Computed values

Within PBEsol, monoclinic MgPbS2 in C2/m, #12 is found to have a bulk elastic modulus of 65 GPa. tetragonal MgPd6W in P4/mmm, #123 was studied in LAK, where its calculated band-gap energy equals 0.00 eV. LaAuSe2 in C2/m (-2% biaxial strain in the (001) plane) was studied in HSE06, where its calculated lowest direct bandgap equals 1.930 eV. CdHOBr in P63mc (+3% biaxial strain in the (0001) plane) was studied in PBEsol (remark: without LO-TO splitting), where its highest phonon wavenumber at q = 0 (without LO–TO splitting) equals 3543 1/cm. trigonal Al4AsIn2P5 in P3m1, #156 was studied in r2SCAN, where its directional harmonic mean hole mass ⟨1/mh*⟩⁻¹ equals 0.354 mₑ. Within HSE06, Cu2ZnSnSe4 in I-42m (+2% biaxial strain in the (110) plane) is found to have a calculated band-gap energy of 0.48 eV. In the lab, unstrained Cu2ZnSnSe4 (kesterite, I-4) shows a band gap of 1.0 eV (approximate value). MnCo4Ga3 in R-3m (-2.4% biaxial strain in the (0001) plane) was studied in PBEsol, where its average DOS within approximately ±0.2 eV of the Fermi level equals 0.518 states/eV per atom, its spin polarisation in the vicinity of the Fermi level equals 51.79 %, its largest local magnetic moment (spin contribution) equals 2.802 Bohr magnetons, its energy relative to the unstrained structure equals 18.31 meV/atom and its mean in-plane stress (negative in compression) equals -11.09 GPa. Within r2SCAN+rVV10, rhombohedral GeSb2Te4 in R3m, #160 (+3% [11-20] uniaxial strain) is found to have a minimum optical phonon frequency ω_min at the Γ point (imaginary modes negative) of 33.64 1/cm.